diamond cubic Si (space group Fd-3m), Au on Si's site, charge 0, spin 1/2, about C1 symmetry, nucleus: Si with 4 Si at 2.35 to 2.36 Å, 7.79 Å from the atom with the most spin
functional: r2SCAN on HSE06 geometries
remark: not the lowest state that a search found; the ground state is unsure; the isotropic part lacks core polarization
isotropic ²⁹Si hyperfine coupling a: -22.1 MHz
axial ²⁹Si hyperfine coupling b (A∥ = a + 2b): -4.27 MHz

4H-CSi, phosphorus–oxygen defect pair (P_{Si}–O_{C}), 4H polytype, charge +2, spin 1/2, on the hexagonal site of C and the quasi-cubic site of Si, about Cs symmetry, nucleus: Si with 4 C at 1.86 to 1.91 Å, 2.9 Å from the atom with the most spin, mean of 2 alike
functional: DD-PBE0 on HSE06 geometries
remark: the isotropic part lacks core polarization
isotropic ²⁹Si hyperfine coupling a: -38.4 MHz
axial ²⁹Si hyperfine coupling b (A∥ = a + 2b): -4.15 MHz